cubic Mn$_2$Fe$_{21}$B$_6$(1 1 1) surface (Fm$\bar{3}$m, No. 225), terminated by 3 Fe, with 3 Fe and 3 B beneath
functional: DFT (r2SCAN)
work function: 4.22 eV

monoclinic Sr$_9$Cu$_2$Zn$_4$O$_{14}$(0 0 1) surface (C2/m, No. 12), Zn-terminated, with O beneath
functional: DFT (r2SCAN)
surface energy: 0.92 J/m²

hexagonal perovskite Ba$_3$MgSb$_2$O$_9$, $\mathrm{V_{Ba}}$, 4f site at (1/3, 2/3, 0.09)
functional: r2SCAN with HSE06 band edges
transition level above valence band (-1/-2): 1.14 eV
transition level below conduction band (-1/-2): 3.68 eV

tetragonal ordered Hf$_{0.5}$Zr$_{0.5}$O$_2$(2 1 1) surface (P4/nbm, No. 125), terminated by O (out of HfZrO$_2$), with a half-occupied layer of O, a half-occupied layer of O, HfZrO (out of HfZrO$_2$) and HfZrO$_2$ beneath
functional: DFT (r2SCAN)
outer atoms move out from slab middle (O): 0.01 Å